{"formula": "hydroxylated (-111) face of monoclinic-phase HfO₂ bearing 2.3 terminal and 2.3 bridging OH groups per square nanometer", "case": "C atom (bonded to 3 H and B, and to Hf of the surface) of intact adsorbed BMe3, surface coverage 0.76 nm⁻²", "xc": "r2SCAN on r2SCAN+rVV10 geometries", "Bader charge on C in the ground state [e]": -0.49, "Bader charge on C in the core-hole state, including the charge of the hole [e]": -1.32, "Bader electrons gained by the adsorbate upon core-hole creation (overestimates the charge transfer)": 0.13}
{"formula": "chlorinated α-Al2O3(0001), with 5.1 terminal Cl and 5.1 bridging OH per nm²", "case": "C atom (in C9H24HfN3; bonded to 2 H, N and C; one of 3 alike) of the adsorbed product of the step O-H* + Hf(NEtMe)4 → O-Hf(NEtMe)3* + HNEtMe, coverage 0.73 per nm²", "xc": "r2SCAN on r2SCAN+rVV10 geometries", "remark": "the product may have lower forms", "Bader charge on C in the ground state [e]": 0.34, "Bader charge on C in the core-hole state, including the charge of the hole [e]": -0.77, "Bader electrons gained by the adsorbate upon core-hole creation (overestimates the charge transfer)": 0.15, "full span of initial-state C 1s XPS shifts within the set of like atoms (highest − lowest) [eV]": 0.25}
{"formula": "O-precovered Ru(0001) (0.25 ML, hcp sites, 2×2)", "case": "C atom (bonded to 2 H, C and P) of intact adsorbed BuPO3H2, surface coverage 0.57 nm⁻²", "xc": "r2SCAN on r2SCAN+rVV10 geometries", "Bader charge on C in the ground state [e]": -0.61, "Bader charge on C in the core-hole state, including the charge of the hole [e]": -1.36, "Bader electrons gained by the adsorbate upon core-hole creation (overestimates the charge transfer)": 0.23}
{"formula": "α-cristobalite SiO₂(101) surface with 4.9 single silanol groups per nm²", "case": "C atom (in C6H18Cl2GeSbSi2; bonded to 3 H and Si; one of 6 alike) of the adsorbed product of the step O-GeCl3* + Sb(SiMe3)3 → O-GeCl2(Sb(SiMe3)2)* + SiMe3Cl (earlier: GeCl4 binds at O-H and loses Cl as HCl), surface coverage 0.61 nm⁻²", "xc": "r2SCAN on r2SCAN+rVV10 geometries", "remark": "the product may have lower forms", "Bader charge on C in the ground state [e]": -0.72, "full span of initial-state C 1s XPS shifts within the set of like atoms (highest − lowest) [eV]": 0.22}
{"formula": "Ta(110) (clean surface)", "case": "C atom (in C6H18HfN3; bonded to 3 H and N; C-N 1.44 Å) of the adsorbed product of the step Hf(NMe2)4 → Hf(NMe2)3* + NMe2*, surface coverage 0.81 nm⁻²", "xc": "r2SCAN on r2SCAN+rVV10 geometries", "remark": "the product may have lower forms", "Bader charge on C in the ground state [e]": 0.41}
{"formula": "bare β-Si3N4(0001)", "case": "C atom (bonded to O and Co, and to N of the surface; one of 2 alike) of intact adsorbed dicobalt hexacarbonyl tert-butylacetylene, coverage 0.67 per nm²", "xc": "r2SCAN on r2SCAN+rVV10 geometries", "remark": "the surface is metastable, as it has a lower form; partly dissociated, with a bond stretched by over 18%; at best metastable, as a reacted form is lower; a bond of the surface opens", "Bader charge on C in the ground state [e]": 1.28, "full span of initial-state C 1s XPS shifts within the set of like atoms (highest − lowest) [eV]": 0.34}
{"formula": "bare Co(0001)", "case": "C atom (in C11H10Co2O5; bonded to O and Co, and to Co of the surface) of the adsorbed product of the step CCTBA → CO* + C11H10Co2O5* (CCTBA dissociates at its Co-C bond), coverage 1.19 per nm²", "xc": "r2SCAN on r2SCAN+rVV10 geometries", "remark": "the product may have lower forms", "Bader charge on C in the ground state [e]": 0.72, "Bader charge on C in the core-hole state, including the charge of the hole [e]": 0.04, "Bader electrons gained by the adsorbate upon core-hole creation (overestimates the charge transfer)": 1.07}
{"formula": "bare Cu(111)", "case": "C atom (bonded to 3 H and C; one of 3 alike) of intact adsorbed tBuNHNH2, coverage 1.14 per nm²", "xc": "r2SCAN on r2SCAN+rVV10 geometries", "Bader charge on C in the ground state [e]": -0.02, "full span of initial-state C 1s XPS shifts within the set of like atoms (highest − lowest) [eV]": 0.38}
{"formula": "bare 4H-SiC(11-20)", "case": "surface C atom (bonded to 3 Si, and to Zn of the adsorbate; level with the adsorbate-free surface's top heavy atom; one of 2 alike) beside reacted ZnEt2 (split into C2H5Zn (on C and Si) and C2H5 (on Si)), coverage 0.93 per nm²", "xc": "r2SCAN on r2SCAN+rVV10 geometries", "remark": "other products may be lower", "Bader charge on C in the ground state [e]": -2.53, "Bader charge on C in the core-hole state, including the charge of the hole [e]": -2.25, "full span of initial-state C 1s XPS shifts within the set of like atoms (highest − lowest) [eV]": 0.09}
{"formula": "hydroxylated wurtzite ZnO(0001) (5.6 bridging OH/nm²)", "case": "C atom (in C2H5; bonded to 3 H and C) of reacted AlEt3 (split into C4H10Al (on O) and C2H5 (on Zn)), surface coverage 0.92 nm⁻²", "xc": "r2SCAN on r2SCAN+rVV10 geometries", "remark": "the slab has an unscreened polarization field; other products may be lower", "Bader charge on C in the ground state [e]": -0.01, "Bader charge on C in the core-hole state, including the charge of the hole [e]": -1.09, "Bader electrons gained by the adsorbate upon core-hole creation (overestimates the charge transfer)": 0.20}
{"formula": "pristine (010) facet of Pnma NiSi (smallest lattice constant b)", "case": "C atom (bonded to 3 H and C; one of 3 alike) of intact adsorbed tBuNH2, surface coverage 0.89 nm⁻²", "xc": "r2SCAN on r2SCAN+rVV10 geometries", "remark": "the thin slab distorts; the surface is metastable, as it has a lower form", "Bader charge on C in the ground state [e]": 0.03, "Bader charge on C in the core-hole state, including the charge of the hole [e]": -1.11, "Bader electrons gained by the adsorbate upon core-hole creation (overestimates the charge transfer)": 0.34, "full span of initial-state C 1s XPS shifts within the set of like atoms (highest − lowest) [eV]": 0.24}
{"formula": "bare Si(111), with adatoms and rest atoms (2×2)", "case": "C atom (bonded to 3 H and O) of intact adsorbed MeOH, surface coverage 0.65 nm⁻²", "xc": "r2SCAN on r2SCAN+rVV10 geometries", "remark": "the real surface's full reconstruction is left out; less sure, as electrons probably drifted into a level that the hole pulls down", "Bader charge on C in the core-hole state, including the charge of the hole [e]": -0.67, "Bader electrons gained by the adsorbate upon core-hole creation (overestimates the charge transfer)": 0.29}
{"formula": "Mo(110) (clean surface)", "case": "C atom (in C2H6NSi; bonded to 3 H and N; one of 2 alike) of reacted SiH3(NMe2) (split into C2H6NSi (on Mo) and 3 × H (on Mo)), surface coverage 0.89 nm⁻²", "xc": "r2SCAN on r2SCAN+rVV10 geometries", "remark": "other products may be lower", "Bader charge on C in the ground state [e]": 0.41}
{"formula": "OH-terminated anatase TiO₂(001) (4.7 terminal OH nm⁻²)", "case": "C atom (in C3H9O3Ti; bonded to 3 H and O; one of 3 alike) of the adsorbed product of the step O-H* + Ti(OMe)4 → O-Ti(OMe)3* + MeOH, surface coverage 0.78 nm⁻²", "xc": "r2SCAN on r2SCAN+rVV10 geometries", "remark": "the real surface's full reconstruction is left out; the product may have lower forms", "Bader charge on C in the ground state [e]": 0.52, "Bader charge on C in the core-hole state, including the charge of the hole [e]": -0.55, "Bader electrons gained by the adsorbate upon core-hole creation (overestimates the charge transfer)": 0.19, "full span of initial-state C 1s XPS shifts within the set of like atoms (highest − lowest) [eV]": 0.17}
{"formula": "2×1-reconstructed Ge(100) slab with both atoms of every dimer singly H-terminated", "case": "C atom (in C2H6Al; bonded to 3 H and Al; one of 2 alike) of the adsorbed product of the step Ge-H* + AlMe3 → Ge-AlMe2* + CH4, surface coverage 0.78 nm⁻²", "xc": "r2SCAN on r2SCAN+rVV10 geometries", "remark": "the product may have lower forms", "Bader charge on C in the ground state [e]": -0.66, "Bader charge on C in the core-hole state, including the charge of the hole [e]": -1.38, "Bader electrons gained by the adsorbate upon core-hole creation (overestimates the charge transfer)": 0.25}
{"formula": "bare TiN(100) surface", "case": "C atom (in C2H5; bonded to 3 H and C) of the adsorbed product of the step AlEt3 → AlEt2* + Et*, surface coverage 0.86 nm⁻²", "xc": "r2SCAN on r2SCAN+rVV10 geometries", "remark": "the product may have lower forms", "Bader charge on C in the ground state [e]": -0.01, "Bader charge on C in the core-hole state, including the charge of the hole [e]": -1.09, "Bader electrons gained by the adsorbate upon core-hole creation (overestimates the charge transfer)": 0.51}
{"formula": "bare GaN(10-10)", "case": "C atom (bonded to 3 H, and to Ga of the surface) of intact adsorbed AlMe3, coverage 1.01 per nm²", "xc": "r2SCAN on r2SCAN+rVV10 geometries", "remark": "partly dissociated, with a bond stretched by over 18%; at best metastable, as a reacted form is lower", "Bader charge on C in the ground state [e]": -0.45, "Bader charge on C in the core-hole state, including the charge of the hole [e]": -1.27, "Bader electrons gained by the adsorbate upon core-hole creation (overestimates the charge transfer)": 0.32}
{"formula": "BN", "sg": "F-43m", "case": "C on B's site next to Mg on B's site, charge 0, atom: C with 4 N at 1.43 to 1.53 Å, part of the defect", "xc": "DFT (r2SCAN)", "ground-state Bader charge of C [e]": 1.24}